DFT results

crystal  space group  system  functional  E_vac − E_F [eV]
RbCdInBi2  P21/m  (201) surface  r2SCAN+rVV10  3.62